Simulation summary

- Ca2Cl2Te (P-3m1, #164), substitutional Br on the Te site, substitution level 1/6: DFT-PBEsol maximum spin magnetic moment on a single atom 0.042 Bohr magnetons
- MoO6TiV2 (R3, #146): DFT-PBEsol maximum spin magnetic moment on a single atom 1.496 Bohr magnetons
- V4O3F5 (Imm2): DFT (LDA) maximum spin magnetic moment on a single atom 2.537 Bohr magnetons
- Cl6MoNa (R-3, #148): hybrid DFT (HSE06) maximum spin magnetic moment on a single atom 0.880 Bohr magnetons